When the reaction GeH4(g) → GeH3* + H* (dissociative adsorption) at two neighbouring rebonded atoms at a step's foot (bare Si and bare Si) on H-covered Si(001)-(2×1) with rebonded SB step edges, apart from the reacting sites (4.73 nm² surface cell) is calculated with transition-state theory on rev-vdW-DF2//r²SCAN+rVV10 (remark: r2SCAN+rVV10 missed its lab check on barriers), the log10 of the gas-surface reaction rate in s⁻¹ per free site at a reactant gas pressure of 1 Torr and 400 °C is 4.6, the log10 of the gas-surface reaction rate in s⁻¹ per free site at a reactant gas pressure of 1 Torr and 600 °C is 4.2, the log10 of the gas-surface reaction rate in s⁻¹ per free site at a reactant gas pressure of 1 Torr and 800 °C is 4.1, the log10 of the gas-surface reaction rate in s⁻¹ per free site at a reactant gas pressure of 1 Torr and 1000 °C is 4.0, the base-10 logarithm of the rate constant (s⁻¹) at 400 °C, with the adsorbed state as the initial state is 11.5 and the base-10 logarithm of the rate constant (s⁻¹) at 600 °C, with the adsorbed state as the initial state is 11.6. When the reaction C2H4(g) → C2H4* (addition to dangling bonds; one C atom bonds to each site) at the two atoms of one dimer (bare Ge and bare Ge) on otherwise hydrogen-terminated Ge(001) 2x1 surface (2.56 nm² surface cell) is calculated with transition-state theory on RPBE//r²SCAN+rVV10 (remark: r2SCAN+rVV10 missed its lab check on barriers), the log10 of the gas-surface reaction rate in s⁻¹ per free site at a reactant gas pressure of 1 Torr and 300 °C is -0.4, the log10 of the gas-surface reaction rate in s⁻¹ per free site at a reactant gas pressure of 1 Torr and 400 °C is 0.0 and the log10 of the gas-surface reaction rate in s⁻¹ per free site at a reactant gas pressure of 1 Torr and 500 °C is 0.2. We ran transition-state theory on ωB97M-V//r²SCAN+rVV10 on the etch step (*O)2Si(OH)2 + HF(g) → (*O)SiF(OH)2 + *OH (HF breaking the Si-O back bond, with a neighbouring group of the surface as the proton's relay) on OH-terminated α-quartz SiO2(0001) (9.7 geminal silanols/nm²) (1.44 nm² surface cell) (remark: r2SCAN+rVV10 missed its lab check on barriers; a higher saddle may lie on the way) and found that its log10 of the rate of passing over the activation barrier in s⁻¹ per available site, gas reactant at 1 Torr, 25 °C is -20.6, its log10 of the rate of passing over the activation barrier in s⁻¹ per available site, gas reactant at 1 Torr, 250 °C is -10.9, its log10 of the rate of passing over the activation barrier in s⁻¹ per available site, gas reactant at 1 Torr, 600 °C is -5.8, its base-10 logarithm of the forward rate constant in s⁻¹ at 25 °C, with the adsorbed state as the initial state is -17.5, its base-10 logarithm of the forward rate constant in s⁻¹ at 250 °C, with the adsorbed state as the initial state is -4.9 and its base-10 logarithm of the forward rate constant in s⁻¹ at 600 °C, with the adsorbed state as the initial state is 1.8. We ran transition-state theory on HSE06-D3(BJ)//r²SCAN+rVV10 on the reaction Si3H8(g) → SiH(SiH3)2* + H* (dissociative adsorption) at the two atoms of one dimer (bare Ge and bare Ge) on clean Si(001)-2×1 (2.36 nm² cell) (remark: r2SCAN+rVV10 missed its lab check on barriers) and found that its log10 of the gas-surface reaction rate in s⁻¹ per free site at a reactant gas pressure of 1 Torr and 400 °C is 3.3, its log10 of the gas-surface reaction rate in s⁻¹ per free site at a reactant gas pressure of 1 Torr and 600 °C is 2.6, its log10 of the gas-surface reaction rate in s⁻¹ per free site at a reactant gas pressure of 1 Torr and 800 °C is 2.2, its log10 of the gas-surface reaction rate in s⁻¹ per free site at a reactant gas pressure of 1 Torr and 1000 °C is 1.9, its base-10 logarithm of the rate constant (s⁻¹) at 400 °C, with the adsorbed state as the initial state is 7.7 and its base-10 logarithm of the rate constant (s⁻¹) at 600 °C, with the adsorbed state as the initial state is 8.6.